Simulation summary

formula; symmetry; method; formation enthalpy [eV per atom]
ordered ZnSi0.75Ge0.25O3; No. 2; r2SCAN; -2.1